Simulation summary

DFT (LDA) run on ordered Sn0.5Ge0.5Se0.5S0.5, 2D slab finished: ionization energy = 4.91 eV
r2SCAN+SOC run on ordered WGe0.5Si1.5, film with its surfaces parallel to the (010) planes, ~12 Å slab cut parallel to {110} of the tetragonal parent structure, with Pt occupying the outermost Ge sites finished: WF = 4.79 eV